Simulation summary

crystal, symmetry, case, theory, remark, ΔEf [eV]
Ag2Ca4Sr, "P21/m, monoclinic", "neutral Sr-site vacancy, 28-atom cell, μi = μi(pure element)", MACE-MPA-0 (machine-learned potential), -, 1.2
AlIn6Sb7, "R3, rhombohedral", "neutral Al on the In site (site 2 of 2), 42-atom cell, μi = μi(pure element)", DFT (r2SCAN), -, 0.0
Cr3V, "Cmcm, orthorhombic", "neutral vanadium-site vacancy, 32-site supercell, μ_V at the V-rich limit", MS-B86bl, doubtful: it includes the strain energy of another functional's geometry, 4.1
Ta2LuYO8, "C2, monoclinic", "neutral H interstitial defect, 24-atom cell, μi = μi(pure element)", DFT (r2SCAN), -, 2.2
Hf2Zr2MoC5, R3m, "neutral Hf-on-Zr antisite (site 1 of 2), 30-atom cell, from the pure elements", r2SCAN+SOC, doubtful: it includes the strain energy of another functional's geometry, -0.2
Ga2In3N5, "Cm, monoclinic", "neutral N self-interstitial, 30-atom cell, μi = μi(pure element)", GAM, doubtful: it includes the strain energy of another functional's geometry, 3.6
Rh2Ru4NbTa, "Pmm2, orthorhombic", "neutral Ru-site vacancy (site 4 of 4), 32-atom cell, μi = μi(pure element)", DFT (LDA), doubtful: it includes the strain energy of another functional's geometry, 2.7
Ge2SbSe3, P-1, "neutral Ge vacancy (3-fold site), 36-atom cell, from the pure elements", r2SCAN+rVV10, -, 1.0
ScLiAs2O7, "C2, monoclinic", "neutral H interstitial defect, 33-atom cell, μi = μi(pure element)", r2SCAN+D3(BJ), doubtful: it includes the strain energy of another functional's geometry, 1.0
CoSrSi, "P4/nmm, tetragonal", "neutral Si on the Co site, 24-atom cell, μi = μi(pure element)", DFT (PBEsol), -, 1.0
TiZr3S8, -, "neutral Zr-site vacancy in a sheet, 36-atom cell, μi = μi(pure element)", DFT (LDA), doubtful: it includes the strain energy of another functional's geometry, 6.5
Ga2Mg6Sr, "P4/mmm, tetragonal", "neutral Mg-site vacancy (site 3 of 3), 36-atom cell, μi = μi(pure element)", DFT (PBEsol), -, 1.3
Ga4Al3Sb7, R3, "neutral Cu interstitial, 28-atom cell, from the pure elements", optB88-vdW, doubtful: it includes the strain energy of another functional's geometry, 1.7
TaHf3Se8, "P-3m1, trigonal", "neutral Ta on the Hf site (site 1 of 2), 36-atom cell, μi = μi(pure element)", optB88-vdW, doubtful: it includes the strain energy of another functional's geometry, 2.0
SnSi6C7, "R3, rhombohedral", "neutral C self-interstitial, 28-atom cell, μi = μi(pure element)", LAK, doubtful: it includes the strain energy of another functional's geometry, 5.6
pyrite-type PtP2, -, "neutral Pt-site vacancy, 24-site supercell, μ_P at the P-rich limit", DFT (r2SCAN), -, 4.5